r²SCAN shifted to the HSE06 gap predicts that Sr$_3$LaZnRuO$_8$ (space group Amm2) has a refractive index at long wavelengths of 2.17, an electronic permittivity of 4.71, a refractive index at 589 nm of 2.29, a birefringence at long wavelengths of 0.034, a birefringence at 589 nm of 0.050 and an onset of direct absorption at 1 per μm of 2.67 eV.
r²SCAN+U shifted to the HSE06 gap gives YCrO$_4$ (space group P2$_1$/c) a refractive index at long wavelengths of 2.15, an electronic permittivity of 4.64, a refractive index at 589 nm of 2.30, a birefringence at long wavelengths of 0.144, a birefringence at 589 nm of 0.161 and an onset of direct absorption at 1 per μm of 2.32 eV.
r²SCAN shifted to the HSE06 gap with spin–orbit coupling gives Ba$_2$Sr$_2$BiSbO (space group I4mm) a refractive index at long wavelengths of 2.91, an electronic permittivity of 8.47, a refractive index at 589 nm of 3.40, a birefringence at long wavelengths of 0.243, a birefringence at 589 nm of 0.163 and an onset of direct absorption at 1 per μm of 0.68 eV.
r²SCAN shifted to the HSE06 gap gives MgHfF$_6$ (space group R-3) a refractive index at long wavelengths of 1.41, an electronic permittivity of 2.00, a refractive index at 589 nm of 1.42, a birefringence at long wavelengths of 0.000, a birefringence at 589 nm of 0.000 and a Abbe number of 93.
r²SCAN+rVV10 shifted to the HSE06 gap gives Tl3Ce2USe6 (space group C2/m) a refractive index at long wavelengths of 2.77, an electronic permittivity of 7.65, a refractive index at 589 nm of 2.72, a birefringence at long wavelengths of 0.167, a birefringence at 589 nm of 0.373 and an onset of direct absorption at 1 per μm of 1.54 eV.
r²SCAN+rVV10 shifted to the HSE06 gap predicts that C11H18O4 (space group P-1) has a refractive index at long wavelengths of 1.58, an electronic permittivity of 2.50, a refractive index at 589 nm of 1.59, a birefringence at long wavelengths of 0.054, a birefringence at 589 nm of 0.057 and a Abbe number of 69.
r²SCAN+U shifted to the HSE06 gap predicts that Cs$_3$Co$_2$F$_9$ (space group C2/c) has a refractive index at long wavelengths of 1.56, an electronic permittivity of 2.42, a refractive index at 589 nm of 1.57, a birefringence at long wavelengths of 0.033, a birefringence at 589 nm of 0.037 and a Abbe number of 40.
r²SCAN+U shifted to the HSE06 gap gives Fe$_2$Ti$_3$Nb(PO$_4$)$_6$ (space group P1) a refractive index at long wavelengths of 1.93, an electronic permittivity of 3.73, a refractive index at 589 nm of 1.74, a birefringence at long wavelengths of 0.389, a birefringence at 589 nm of 0.065 and an onset of direct absorption at 1 per μm of 1.48 eV.
r²SCAN+rVV10 shifted to the HSE06 gap gives BaAg2SiTeSe3 (space group P1) a refractive index at long wavelengths of 2.65, an electronic permittivity of 7.03, a refractive index at 589 nm of 2.93, a birefringence at long wavelengths of 0.193, a birefringence at 589 nm of 0.289 and an onset of direct absorption at 1 per μm of 2.29 eV.
r²SCAN+rVV10 shifted to the HSE06 gap predicts that Cs$_2$SiSe$_3$ (space group C2/m) has a refractive index at long wavelengths of 2.02, an electronic permittivity of 4.07, a refractive index at 589 nm of 2.10, a birefringence at long wavelengths of 0.124, a birefringence at 589 nm of 0.151 and a Abbe number of 17.
r²SCAN+rVV10 shifted to the HSE06 gap predicts that Cs$_3$MgSn$_2$Cl$_9$ (space group P-3m1) has a refractive index at long wavelengths of 1.94, an electronic permittivity of 3.75, a refractive index at 589 nm of 2.04, a birefringence at long wavelengths of 0.003, a birefringence at 589 nm of 0.008 and a Abbe number of 11.
r²SCAN shifted to the HSE06 gap predicts that AgCrHfS4 (space group P2) has a refractive index at long wavelengths of 2.85, an electronic permittivity of 8.13, a refractive index at 589 nm of 3.35, a birefringence at long wavelengths of 0.220, a birefringence at 589 nm of 0.464 and an onset of direct absorption at 1 per μm of 2.19 eV.
r²SCAN shifted to the HSE06 gap predicts that Li$_2$BaTiS$_4$ (space group I-42m) has a refractive index at long wavelengths of 2.23, an electronic permittivity of 4.97, a refractive index at 589 nm of 2.36, a birefringence at long wavelengths of 0.018, a birefringence at 589 nm of 0.027 and a Abbe number of 12.
r²SCAN shifted to the HSE06 gap predicts that MgMn$_2$S$_4$ (space group Imma) has a refractive index at long wavelengths of 2.99, an electronic permittivity of 8.93, a refractive index at 589 nm of 3.65, a birefringence at long wavelengths of 0.339, a birefringence at 589 nm of 1.070 and an onset of direct absorption at 1 per μm of 1.14 eV.
r²SCAN+rVV10 shifted to the HSE06 gap gives C$_{32}$H$_{22}$F$_{10}$N$_2$O$_6$ (space group P-1) a refractive index at long wavelengths of 1.74, an electronic permittivity of 3.04, a refractive index at 589 nm of 1.80, a birefringence at long wavelengths of 0.426, a birefringence at 589 nm of 0.512 and a Abbe number of 15.
r²SCAN+rVV10 shifted to the HSE06 gap gives Ca$_4$PbPo$_5$ (space group I4/mmm) a refractive index at long wavelengths of 3.22, an electronic permittivity of 10.3, a refractive index at 589 nm of 2.70, a birefringence at long wavelengths of 0.455, a birefringence at 589 nm of 0.513 and an onset of direct absorption at 1 per μm of 1.31 eV.